Computed values

Ca2Lu3As3 (P63/mcm)
functional: the learned potential PET-MAD, at its own relaxed structure and not DFT's
equilibrium volume predicted by a machine-learned interatomic potential: 23.27 Å³ per atom
formation energy from a machine learning potential at its own optimized geometries: -1.159 eV/atom
ΔE_MLIP vs. competing phases (all phases MLIP-relaxed): 134 meV per atom

LiFeCoSi (F-43m)
functional: the learned potential PET-OMATPES, at its own relaxed structure and not DFT's
equilibrium volume predicted by a machine-learned interatomic potential: 11.00 Å³ per atom
formation energy from a machine learning potential at its own optimized geometries: -0.248 eV/atom
ΔE_MLIP vs. competing phases (all phases MLIP-relaxed): 108 meV per atom

Mg2Ru3Sn (P6/mmm)
functional: the learned potential PET-MAD, at its own relaxed structure and not DFT's
equilibrium volume predicted by a machine-learned interatomic potential: 18.77 Å³ per atom
formation energy from a machine learning potential at its own optimized geometries: 0.104 eV/atom
ΔE_MLIP vs. competing phases (all phases MLIP-relaxed): 251 meV per atom

Sr2Be2MnN5 (P-421m)
functional: the learned potential PET-OMATPES, at its own relaxed structure and not DFT's
equilibrium volume predicted by a machine-learned interatomic potential: 13.95 Å³ per atom
formation energy from a machine learning potential at its own optimized geometries: -0.656 eV/atom
ΔE_MLIP vs. competing phases (all phases MLIP-relaxed): 306 meV per atom

BaIrAl4 (Cmcm)
functional: the learned potential PET-MAD, at its own relaxed structure and not DFT's
equilibrium volume predicted by a machine-learned interatomic potential: 21.31 Å³ per atom
formation energy from a machine learning potential at its own optimized geometries: -0.474 eV/atom
ΔE_MLIP vs. competing phases (all phases MLIP-relaxed): 135 meV per atom

Li5GeO4 (P-1)
functional: the learned potential PET-MAD, at its own relaxed structure and not DFT's
equilibrium volume predicted by a machine-learned interatomic potential: 9.87 Å³ per atom
formation energy from a machine learning potential at its own optimized geometries: -1.970 eV/atom
ΔE_MLIP vs. competing phases (all phases MLIP-relaxed): 85 meV per atom

CrGeF7 (C2/c)
functional: the learned potential PET-OMATPES, at its own relaxed structure and not DFT's
equilibrium volume predicted by a machine-learned interatomic potential: 15.29 Å³ per atom
formation energy from a machine learning potential at its own optimized geometries: -2.736 eV/atom
ΔE_MLIP vs. competing phases (all phases MLIP-relaxed): 55 meV per atom

Cs3CuRhO5 (C2/m)
functional: the learned potential PET-MAD, at its own relaxed structure and not DFT's
equilibrium volume predicted by a machine-learned interatomic potential: 24.07 Å³ per atom
formation energy from a machine learning potential at its own optimized geometries: -1.099 eV/atom
ΔE_MLIP vs. competing phases (all phases MLIP-relaxed): 89 meV per atom

YFe3O6 (R3)
functional: the learned potential PET-OMATPES, at its own relaxed structure and not DFT's
equilibrium volume predicted by a machine-learned interatomic potential: 11.07 Å³ per atom
formation energy from a machine learning potential at its own optimized geometries: -2.090 eV/atom
ΔE_MLIP vs. competing phases (all phases MLIP-relaxed): 64 meV per atom

Hf5Pt3Be (P63/mcm)
functional: the learned potential PET-MAD, at its own relaxed structure and not DFT's
equilibrium volume predicted by a machine-learned interatomic potential: 17.95 Å³ per atom
formation energy from a machine learning potential at its own optimized geometries: -0.731 eV/atom
ΔE_MLIP vs. competing phases (all phases MLIP-relaxed): 137 meV per atom

MgNi2H6 (C2/m)
functional: the learned potential PET-OMATPES, at its own relaxed structure and not DFT's
equilibrium volume predicted by a machine-learned interatomic potential: 7.35 Å³ per atom
formation energy from a machine learning potential at its own optimized geometries: -0.081 eV/atom
ΔE_MLIP vs. competing phases (all phases MLIP-relaxed): 52 meV per atom

Sc7As3 (P63mc)
functional: the learned potential PET-MAD, at its own relaxed structure and not DFT's
equilibrium volume predicted by a machine-learned interatomic potential: 21.02 Å³ per atom
formation energy from a machine learning potential at its own optimized geometries: -1.001 eV/atom
ΔE_MLIP vs. competing phases (all phases MLIP-relaxed): 3 meV per atom